{"compound": "β-Si3N4(0001) with a mixed termination of 6.0 NH2 nm⁻² and 6.0 NH nm⁻²", "system": "etch step (*N)2(*NH)SiBr + HF(g) + H2O(g) → (*N)2SiBrF···*NH2 + H2O(g) (HF adding across the Si-N back bond (to *NH), with H2O as the proton's relay), in-plane cell area of 1.50 nm²", "method": "HSE06-D3(BJ)//r2SCAN+rVV10 with a CCSD(T) cluster correction", "remark": "r2SCAN+rVV10 missed its lab check on barriers; other bonds change too; the product isn't quite the equation's", "reverse barrier from the adsorbed products [eV]": 2.37}
{"compound": "Si₂Ge-back-bonded Ge dangling bond near the interface of SiO2 with strain-free Si0.25Ge0.75(001)", "system": "1.4 Å into the Si0.25Ge0.75 from interface 1, total charge +1, reaction: Ge-H + H in a bond of the channel → bare Ge + H2", "method": "HISS", "remark": "one path at one site in one model; the same calculation in HSE06 missed its lab check", "ETS − EFS [eV]": 0.96}
{"compound": "clean alpha-Al2O3 (0001)", "system": "etch step *OH + *OH → *O + H2O(g) (H2O forming from OH and a neighbouring OH; once the site has reacted with 2 HBr), in-plane cell area of 1.37 nm²", "method": "RPBE//r2SCAN+rVV10", "remark": "not checked against measurements; the initial surface may have a lower form; the product is barely a minimum", "reverse barrier from the adsorbed products [eV]": 0.04}
{"compound": "V_O centre in the near-interface region of the SiO2/4H-SiC(11-20) system", "system": "0.0 Å into the amorphous SiO2 from interface 1, total charge 0, reaction: Si-Si + H2 → Si-H + H-Si", "method": "RPBE", "remark": "one path at one site in one model; may include a change elsewhere in the stack; not checked against measurements", "ETS − EFS [eV]": 1.66}
{"compound": "Re(0001) with 3.8 F/nm² on the terrace", "system": "etch step *ReF5 + *F → ReF6(g) (the Re is an adatom, and takes F from the terrace), cell area 1.05 nm²", "method": "r2SCAN+rVV10", "remark": "not checked against measurements; a higher saddle may lie on the way; the product is barely a minimum", "reverse barrier from the adsorbed products [eV]": 0.02}
{"compound": "dangling bond on a silicon atom with two Si and one O nearest neighbors, in the vicinity of the interface of the Si(001)/SiO2/HfO2 stack", "system": "0.6 Å into the Si from interface 1, the upper (001) face of Si against SiO2, total charge 0, reaction: Si-H + HCl → Si-Cl + H2", "method": "RPBE", "remark": "one path at one site in one model; the products have a lower arrangement; not checked against measurements", "ETS − EFS [eV]": 1.77, "energy of the final state relative to the initial state [eV]": 1.02}
{"compound": "Si₂Ge-back-bonded Ge dangling bond near the interface of SiO2 with strain-free Si0.75Ge0.25(001)", "system": "0.9 Å into the Si0.75Ge0.25 from interface 1, total charge +1, reaction: Ge-H + H on an anion → bare Ge + H2", "method": "HSE06", "remark": "one path at one site in one model; this method missed its lab check", "ETS − EFS [eV]": 0.44}
{"compound": "stepped silicon (001)-(2×1) surface, rebonded SB edge structure, all other surface sites capped by H", "system": "reaction AsH2* + H* → AsH* + H2(g) (elimination from an adsorbed fragment; the group's H leaves with the other site's H) at two neighbouring rebonded atoms at a step's foot (Si-AsH2 and Si-H), surface supercell of 4.73 nm²", "method": "r2SCAN+rVV10", "remark": "not checked against measurements; a spin crossing wasn't calculated; the path's product lies well above the lowest", "reverse barrier from the adsorbed products [eV]": 0.09}
{"compound": "alpha-cristobalite SiO2 (101) surface, single silanol coverage 4.9 /nm²", "system": "reaction O-Sn(NMe2)3* → O-Sn(NMe2)(NMeCH2)* + HNMe2 (hydrogen transfer between ligands; following O-H* + Sn(NMe2)4 → O-Sn(NMe2)3* + HNMe2; the grafted Sn is bonded to one O of the surface), surface supercell of 1.63 nm²", "method": "RPBE//r2SCAN+rVV10", "remark": "not checked against measurements; a lower path may exist; other bonds change too", "reverse barrier from the adsorbed products [eV]": 1.92}
{"compound": "O vacancy near the interface of amorphous Al2O3 on bixbyite In2O3(001)", "system": "7.2 Å into the bixbyite In2O3 from interface 2, total charge 0, reaction: the O vacancy + H2 → 2 H on its cations", "method": "RPBE", "remark": "one path at one site in one model; an end point may not be fully relaxed; not checked against measurements", "ETS − EFS [eV]": 1.11}
{"compound": "normal Si-Si bond near the interface between Si(001) and SiO2", "system": "0.2 Å into the amorphous SiO2 from interface 2, total charge 0, reaction: Si-Si + HCl → Si-Cl + H-Si", "method": "r2SCAN", "remark": "one path at one site in one model; an end point may not be fully relaxed; more than one step, with one saddle converged; the path dips below its end; not checked against measurements", "ETS − EFS [eV]": 0.86}
{"compound": "adsorbate-free Ge0.875Sn0.125(001)-(2×1) with its in-plane lattice constrained to that of Ge (−1.9%)", "system": "reaction BH3(g) → BH2* + H* (dissociative adsorption) at the two atoms of one dimer (bare Ge and bare Ge), surface supercell of 2.56 nm²", "method": "rev-vdW-DF2//r2SCAN+rVV10", "remark": "r2SCAN+rVV10 missed its lab check on barriers; one random arrangement of the alloy; other bonds change too", "energy barrier of the reverse step [eV]": 0.17}